Computed values

Y2MoO3(SeO3)3 [P-1] was studied in r²SCAN, where its static dielectric constant equals 10.8.
Within r2SCAN with spin–orbit coupling, hole transport in SrVO2(PO4) [P21/c] (remark: The holes are so heavy that they may hop rather than move in bands, which the calculation assumes) is found to have a Seebeck coefficient at 900 K (doping 1e+18 per cm³) of 804 μV/K, a Seebeck coefficient at 900 K (doping 1e+19 per cm³) of 606 μV/K, a Seebeck coefficient at 900 K (doping 1e+20 per cm³) of 408 μV/K and a Seebeck coefficient at 900 K (doping 1e+21 per cm³) of 213 μV/K.
Within r2SCAN+U, Co2(SeO3)F2 [Pnma] is found to have a vibrational free energy (50 K) of 60 meV/atom, a vibrational free energy (100 K) of 58 meV/atom, a vibrational free energy (200 K) of 48 meV/atom, a vibrational free energy (298 K) of 30 meV/atom, a vibrational free energy (600 K) of -64 meV/atom and a vibrational free energy (1000 K) of -244 meV/atom.
Cu2CoSn3S8 [R-3m] was studied in r²SCAN (remark: has imaginary modes), where its most imaginary phonon frequency equals -65 cm-1.
MoO(P2O7) [C2/m] was studied in r2SCAN+rVV10, where its volume equals 12.0 Å³ per atom.
Ge2SeS [R3m] was studied in r²SCAN (remark: signs depend on the cell's orientation), where its second-harmonic coefficient (d33) equals -88.7 pm/V, its second-harmonic coefficient (d22) equals 32.0 pm/V and its second-harmonic coefficient (d31) equals -5.84 pm/V.
Sr2ErMoO6 [P21/c] was studied in r2SCAN+U, where its rms displacement at 298 K (Mo, a) equals 0.055 Å, its rms displacement at 298 K (Mo, b) equals 0.057 Å, its rms displacement at 298 K (Mo, c) equals 0.056 Å, its rms displacement at 298 K (O, a) equals 0.090 Å, its rms displacement at 298 K (O, b) equals 0.094 Å and its rms displacement at 298 K (O, c) equals 0.093 Å.
LiNiH3 [Pm-3m] was studied in r²SCAN, where its nearest neighbours (Ni–H) equals 1.61 Å and its nearest neighbours (Li–H) equals 2.27 Å.
Within r²SCAN, TiP-type ZrAs [P63/mmc] is found to have a highest phonon frequency of 265 cm-1, a mean phonon frequency of 175 cm-1, a Debye temperature of the mean phonon frequency of 336 K, a widest phonon gap of 17 cm-1, a zero point energy of 32.6 meV/atom and an isochoric specific heat at 298 K of 0.281 J/(g K).
YAgMgF6 [P42nm] was studied in r²SCAN (remark: signs depend on the cell's orientation), where its electrons' part of the Pockels coefficient (r51) equals -0.01 pm/V, its electrons' part of the Pockels coefficient (r33) equals 0.15 pm/V and its electrons' part of the Pockels coefficient (r13) equals -0.01 pm/V.
Within r2SCAN+rVV10, KInTe2 [I4/mcm] is found to have an energy above hull of 0.0 meV/atom, a cohesive energy of 3.03 eV/atom, a density of 5.01 g/cm³ and a formation energy with spin-orbit coupling of -0.877 eV/atom.
HfP2 [Pnma] was studied in r²SCAN, where its rms displacement along one axis at 0 K (Hf) equals 0.028 Å and its rms displacement along one axis at 0 K (P) equals 0.046 Å.